DFT results

When the neutral O self-interstitial (O_i) in potassium indium double tungstate (KInW2O8) in P-3m1, no. 164 (36-atom cell) is calculated with DD-r²SCANH, the calculated largest eigenvalue gap in the neighborhood of the Fermi level is 7.543 eV and the calculated gap between the highest occupied and lowest unoccupied levels is 7.543 eV.
When Bi substituting for Ga (BiGa) in Ga2Se2Te in I41md, no. 109 (1 in 16) is calculated with HSE06, the calculated largest eigenvalue gap in the neighborhood of the Fermi level is 2.016 eV and the calculated gap between the highest occupied and lowest unoccupied levels is 2.016 eV.
We ran HISS on Se substituting for Te in Li8N2Te in I41md (1 in 4) and found that its calculated largest eigenvalue gap in the neighborhood of the Fermi level is 3.805 eV and its calculated gap between the highest occupied and lowest unoccupied levels is 3.805 eV.
As measured, undoped AlN (phase not stated) has a band gap of 6.2 eV (extrapolated to 0 K, Varshni fit). We ran PBEsol+D4 on P substituting for N (PN) (site 2 of 5) in aluminium nitride (AlN) in R3m, no. 160 (1 in 35) and found that its calculated largest eigenvalue gap in the neighborhood of the Fermi level is 3.088 eV and its calculated gap between the highest occupied and lowest unoccupied levels is 3.088 eV.